First-principles data

gaseous ReO3(OH) by PBE0-D3(BJ) => d<sub>min</sub>(Re-O), central atom to ligand 1.689 Å, maximum centre–ligand Re–O bond distance 1.857 Å, IAO atomic charge at the Re centre 2.11 e, q(Re) of the central atom from Bader analysis 2.95 e
gaseous ReO2(OMe)⁻, doublet, anion of: methoxodioxorhenium by ωB97X-D3(BJ) => minimum Re–O distance between central atom and ligand 1.721 Å, maximum Re–O distance (central atom to ligand) 1.935 Å, smallest O–Re–O bond angle 117 degrees, largest angle subtended at Re by two O atoms 125 degrees